formula, symmetry, system, functional, remark, result
Ti6GaN, R-3, -, LAK, -, density of states within about 0.2 eV of the Fermi energy 0.772 states/eV per atom
ScBiS3, "R3c, rhombohedral", -1.6% uniaxial strain along [1-100], DFT (r2SCAN), -, lowest optical phonon frequency at Γ (imaginary shown as negative) 51.88 cm⁻¹
Rb2SeCl4I2, "I4/mmm, tetragonal", -, DFT (r2SCAN), doubtful, hole eff. mass (directional harmonic avg.) 1.786 mₑ
MgAu2Sn, "P4/mmm, tetragonal", -, hybrid DFT (HSE06), -, formation energy from the elements -0.28 eV/atom
RuIr, P-6m2, -, hybrid DFT (HSE06), -, calculated VBM–CBM gap 0.00 eV
YAu5, "P-62m, hexagonal", -, PET-OMat-S (machine-learned potential), -, isotropic shear modulus μ (Hill approximation) 14.48 GPa; polycrystalline Young's modulus (Hill) 41.54 GPa; elastic stiffness coefficient c11 146.1 GPa; elastic stiffness coefficient c12 106.4 GPa; elastic stiffness coefficient c13 82.20 GPa; elastic stiffness coefficient c33 127.9 GPa
RbFeSe2, "C2/c, monoclinic", -, DFT (r2SCAN), -, magnetic moment 0.00 μB/atom
HfW2VC4, "P4/mmm, tetragonal", -, r²SCAN+SOC, -, average volume per atom 10.5 A^3/atom